DFT results

FeNi₂Rh₉ (P4/mmm) by r2SCAN -> magnetization 0.69 T, spin polarisation P(E_F) -26 %